First-principles data

BaHfSe3 (Cmcm); r²SCAN+rVV10; net moment: 0.00 μB per atom
Hg2AuSe2F (C2); r²SCAN+D4; net moment: 0.00 μB per atom
Na2CdGeO4 (Pc); DFT-r2SCAN; net moment: 0.00 μB per atom
barium calcium tungsten oxide (I4/m); DFT-r2SCAN; net moment: 0.00 μB per atom
AuGeAs (C2); DFT-r2SCAN; net moment: 0.00 μB per atom
ordered Hf0.5Zr0.5Ir3 (P4/mmm); DFT-r2SCAN; net moment: 0.00 μB per atom
HgB2S4 (I-4); r²SCAN+rVV10; net moment: 0.00 μB per atom
TlMnCrF6 (F-43m); DFT-PBE; net moment: 0.89 μB per atom
MnFe2SiN4 (Pmn21); DFT-r2SCAN; net moment: 0.00 μB per atom
V2O3F (Cc); r²SCAN+U+rVV10; net moment: 0.50 μB per atom
LiAuCl2 (R-3m); r²SCAN+rVV10; net moment: 0.00 μB per atom
potassium tetrachloridoferrate(III) (P1); r²SCAN+U+rVV10; net moment: 0.00 μB per atom
Na2PtH6 (P-31m); DFT-r2SCAN; net moment: 0.00 μB per atom
SrMg2Sb2 (P-3m1); DFT-r2SCAN; net moment: 0.00 μB per atom
Mn3Co6Sn2Te (Immm); DFT-r2SCAN; net moment: 1.42 μB per atom
Mg3Rh (P-1); DFT-PBEsol; net moment: 0.00 μB per atom